Simulation summary

InGaZnO₄ (amorphous, 6.9 surface OH per nm²), surface Ga atom (bonded to 4 O, and to F of the adsorbate; 1.5 Å below the adsorbate-free surface's top heavy atom) beside reacted F2 (split into F (on Ga and Zn) and F (on Ga)), surface concentration Γ = 0.86 nm⁻² by r2SCAN+rVV10 (remark: one small patch, and a learned potential made the glass; the surface is metastable, as it has a lower form; other products may be lower) -> shortest bond length Ga-O 1.88 Å, longest bond length Ga-O 1.93 Å, bond length Ga-F (to the adsorbate) 1.97 Å